First-principles data

Calculations on YZnAlC2 (space group P3m1) with DD-r2SCANH with spin-orbit coupling yield a calculated bandgap energy of 0.9 eV. With HSE, we obtain for K2AuP (space group Cmcm) a calculated bandgap energy of 1.5 eV. Calculations on orthorhombic bismuth metasilicate (space group Cmc2_1) with HSE yield a calculated bandgap energy of 4.0 eV. With HSE, we obtain for BSeF (space group Amm2) a calculated bandgap energy of 2.9 eV. With GW (G0W0@r2SCAN), we obtain for KWO2N (space group C2/c) (start: r²SCAN) a calculated bandgap energy of 5.0 eV. With HSE, we obtain for Ba3Lu2MoO9 (space group P-3m1) a calculated bandgap energy of 3.1 eV. Calculations on InGaS2 (space group Cm) with HSE yield a calculated bandgap energy of 2.5 eV. With r²SCAN, we obtain for CaGeH (space group R-3m) a calculated bandgap energy of 0.0 eV.